Computed values

Compound & Symmetry & Functional & DOS at E$_F$ [per eV per atom] \\
\hline
orthorhombic intermetallic CoPt & Pmma & r²SCAN & 0.66 \\
orthorhombic intermetallic DyZn$_3$ & Pnma & r²SCAN & 0.42 \\
monoclinic rubidium copper zirconium selenide (Rb$_2$Cu$_2$ZrSe$_4$) & C2/m & r2SCAN+rVV10 & 0.059 \\
tetragonal niobium gallium boride (Nb$_4$GaB) & P4/mcc & r²SCAN & 0.63 \\
tetragonal intermetallic BaScPd$_2$ & P4/mmm & r²SCAN & 0.46 \\
rhombohedral cerium rhenium boride (Ce$_8$Re$_{13}$B$_{12}$) & R-3m & r²SCAN & 0.86 \\
tetragonal intermetallic TiBi & P4/nmm & r2SCAN+rVV10 & 0.67 \\
Ag5Au5Al2 & C2/m & r²SCAN & 0.27 \\